Simulation summary

1. a-InGaZnO₄ at a low density of 5.53 g/cm³, O atom (bonded to 2 Ga and 1 Zn; to 1 In, 2 Ga and 1 Zn without the defect; 2.53 Å from the defect) at interstitial H (charge -1; as a hydroxyl; nearest metals Zn at 2.4 Å, Ga at 2.5 Å, In at 2.5 Å, In at 2.8 Å and Ga at 3.2 Å): r2SCAN (remark: such values missed their lab check; a learned potential made the glass; metals trap two of the electrons, and in HSE06 such forms are almost never as stable as charge +1; includes a lasting rearrangement of the glass) ¹⁷O quadrupolar coupling constant C_Q 5.20 MHz, η (EFG) 0.62